Simulation summary

According to HISS, Ni2 Ti1 (space group Cmcm, no. 63) (+2% uniaxial strain along [010]) (remark: doubtful) has an E(ε) − E(0) of 3.574 meV/atom and a uniaxial tensile stress (negative in compression) of 3.768 GPa.
At the PBEsol level, ordered Zn0.5Hg0.5Se (space group Cm, no. 8) (+1% uniaxial strain along [001]) shows an E(ε) − E(0) of 0.426 meV/atom and a uniaxial tensile stress (negative in compression) of 0.544 GPa.
According to PET-OMat-S (machine-learned potential), Heusler NbCo2Al (+4.5% shear strain between [001] and [110]) has an E(ε) − E(0) of 9.029 meV/atom and a shearing stress of 4.833 GPa.
According to r2SCAN+rVV10, rhombohedral boron nitride (-1.5% uniaxial strain along [11-20]) has an E(ε) − E(0) of 5.751 meV/atom and a uniaxial tensile stress (negative in compression) of -13.82 GPa.
According to PBEsol, rock-salt CdS (space group Fm-3m) (-1% uniaxial strain along [111]) has an E(ε) − E(0) of 0.569 meV/atom and a uniaxial tensile stress (negative in compression) of -0.895 GPa.
According to MACE-MPA-0 (machine-learned potential), AlB2-type vanadium diboride (space group P6/mmm, no. 191) (+3% uniaxial strain along [0001], other dimensions held) has an E(ε) − E(0) of 10.81 meV/atom and a uniaxial tensile stress (negative in compression) of 14.04 GPa.
At the EAM (force field) level, Ta5Pd2 (space group I4/mmm) (+2.4% biaxial strain in the (001) plane) shows an E(ε) − E(0) of 10.00 meV/atom and an average in-plane stress (tensile positive) of 3.896 GPa.
According to r2SCAN+rVV10, Cu2 Ga1 In1 Se2 Te2 (space group C2, no. 5) (+3% biaxial strain in the (001) plane, other dimensions held) has an E(ε) − E(0) of 18.67 meV/atom and an average in-plane stress (tensile positive) of 3.641 GPa.
At the r2SCAN+D3(BJ)-ATM level, As3 Ga1 In5 P1 Sb2 (space group P1, no. 1) (-1.2% biaxial strain in the (010) plane) shows an E(ε) − E(0) of 2.160 meV/atom and an average in-plane stress (tensile positive) of -1.015 GPa.
According to PBEsol, InGa3AlSb5 (space group R3m) (+1% biaxial strain in the (0001) plane) has an E(ε) − E(0) of 1.953 meV/atom and an average in-plane stress (tensile positive) of 1.031 GPa.
According to r²SCAN, GeSiO4 (space group Cmmm) (+1.6% biaxial strain in the (010) plane) has an E(ε) − E(0) of 10.21 meV/atom and an average in-plane stress (tensile positive) of 12.25 GPa.
At the rigid-ion Morse (force field) level, Ca1 Mg1 O2 (space group R-3m, no. 166) (-2.4% biaxial strain in the (0001) plane, other dimensions held) shows an E(ε) − E(0) of 13.72 meV/atom and an average in-plane stress (tensile positive) of -8.387 GPa.
According to r²SCAN, Br4 Na1 Tl3 (space group Cmmm, no. 65) (+1% uniaxial strain along [010]) has an E(ε) − E(0) of 0.436 meV/atom and a uniaxial tensile stress (negative in compression) of 0.393 GPa.
According to GFN1-xTB (tight binding), CuPt-ordered GaP0.5As0.5 (+1% biaxial strain in the (0001) plane) has an E(ε) − E(0) of 1.841 meV/atom and an average in-plane stress (tensile positive) of 1.273 GPa.
At the r²SCAN level, O6 Sr1 W2 (space group C2/m, no. 12) (-0.5% biaxial strain in the (001) plane) shows an E(ε) − E(0) of 0.719 meV/atom and an average in-plane stress (tensile positive) of -1.562 GPa.
According to PBEsol, Al1 In2 N5 Y2 (space group R-3m, no. 166) (+4.5% shear strain between [0001] and [11-20]) has an E(ε) − E(0) of 6.969 meV/atom and a shearing stress of 4.001 GPa.